When electrons in the conduction band of CaMgSi<sub>2</sub>O<sub>6</sub> (space group C2/c) is calculated with r²SCAN with spin–orbit coupling, the (S²σ/τ)_max at T = 300 K is 2.9 ×10¹⁰ W/(m K² s), the (S²σ/τ)_max at T = 600 K is 8.0 ×10¹⁰ W/(m K² s) and the (S²σ/τ)_max at T = 900 K is 15 ×10¹⁰ W/(m K² s).
When positive charge carriers (holes) in Y<sub>4</sub>N<sub>2</sub>Se<sub>2</sub>S (space group C2/m) is calculated with HSE06 with spin–orbit coupling, the Seebeck coefficient at 300 K and a carrier concentration of 1e+18 cm⁻³ is 524 μV/K, the Seebeck coefficient at 300 K and a carrier concentration of 1e+19 cm⁻³ is 328 μV/K, the Seebeck coefficient at 300 K and a carrier concentration of 1e+20 cm⁻³ is 150 μV/K and the Seebeck coefficient at 300 K and a carrier concentration of 1e+21 cm⁻³ is 47 μV/K.